Task: estimate the PET-OMat-S (machine-learned potential) result for Al2NP (space group P3m1) ((0001)-plane biaxial strain: -1.2%).
Answer: lowest zone-centre optic mode frequency (negative when imaginary) 160.8 cm^-1

Q: What does rigid-ion Morse (force field) give for Ba3SrO4 (space group Pm-3m) (sheared by +2.25% between the [110] and [001] axes)?
A: The ΔE vs. the undeformed cell is 0.601 meV atom⁻¹ and the tangential stress is 0.429 GPa.